Computed values

Formula & Symmetry & Method & Result & expt. \\
\hline
monoclinic cobalt vanadium oxide (CoV$_{2}$O$_{5}$) & C2/c, No. 15 & r2SCAN+U & ρ 4.14 g/cm³; E$_{compound}$ − E$_{competing}$ phases 37 meV atom⁻¹ & - \\
rhombohedral Gd-Rh compound GdRh$_{3}$ & R$\bar{3}$m, No. 166 & DFT (r2SCAN) & ρ 11.20 g/cm³; E$_{compound}$ − E$_{competing}$ phases -6 meV atom⁻¹; cohesion energy 5.64 eV/atom; DOS at E$_{F}$ 0.92 per eV per atom & - \\
ZnBe4O5 & Cmc21 & DFT (r2SCAN) & ρ 3.92 g/cm³; E$_{compound}$ − E$_{competing}$ phases 43 meV atom⁻¹; cohesion energy 5.75 eV/atom & - \\
hexagonal barium iron aluminum hydride (Ba$_{2}$Fe$_{2}$Al$_{2}$H$_{13}$) & P$\bar{6}$, No. 174 & DFT (r2SCAN) & ρ 3.83 g/cm³; cohesion energy 2.95 eV/atom; DOS at E$_{F}$ 0.128 per eV per atom & - \\
trigonal rubidium oxide (Rb$_{2}$O) & P$\bar{3}$m1, No. 164 & r2SCAN+rVV10 & ρ 3.99 g/cm³; E$_{compound}$ − E$_{competing}$ phases 32 meV atom⁻¹; cohesion energy 2.59 eV/atom & Rb2O (cubic, Fm-3m): density = 4 g/cm³ (298 K), cohesive energy = 2.569 eV per atom (0 K) \\
tetragonal potassium chromium fluoride (K$_{2}$CrF$_{4}$) & I4/mmm, No. 139 & DFT (r2SCAN) & ρ 3.01 g/cm³; E$_{compound}$ − E$_{competing}$ phases 110 meV atom⁻¹; cohesion energy 4.12 eV/atom & - \\
tetragonal hafnium copper germanide (HfCuGe$_{2}$) & P4/nmm, No. 129 & DFT (r2SCAN) & ρ 9.99 g/cm³; E$_{compound}$ − E$_{competing}$ phases -3 meV atom⁻¹; DOS at E$_{F}$ 0.38 per eV per atom & - \\
orthorhombic BSi$_{4}$Ta$_{9}$ & Fmmm, No. 69 & DFT (r2SCAN) & ρ 13.49 g/cm³; cohesion energy 7.53 eV/atom; DOS at E$_{F}$ 0.313 per eV per atom & - \\
cubic scandium copper germanide (ScCuGe) & F$\bar{4}$3m, No. 216 & DFT (r2SCAN) & ρ 5.82 g/cm³; E$_{compound}$ − E$_{competing}$ phases 75 meV atom⁻¹; cohesion energy 4.57 eV/atom; DOS at E$_{F}$ 0.10 per eV per atom & - \\
TaMnSi & Pnma & DFT (r2SCAN) & ρ 10.53 g/cm³; E$_{compound}$ − E$_{competing}$ phases -84 meV atom⁻¹; cohesion energy 5.87 eV/atom; DOS at E$_{F}$ 0.25 per eV per atom & - \\
monoclinic As$_{2}$FeNaO$_{7}$ & C2, No. 5 & r2SCAN+U & ρ 4.19 g/cm³; E$_{compound}$ − E$_{competing}$ phases -12 meV atom⁻¹ & - \\
hexagonal strontium europium arsenide (SrEuAs$_{2}$) & P6$_{3}$/mmc, No. 194 & DFT (r2SCAN) & ρ 5.40 g/cm³; E$_{compound}$ − E$_{competing}$ phases 12 meV atom⁻¹; cohesion energy 3.74 eV/atom; DOS at E$_{F}$ 0.14 per eV per atom & - \\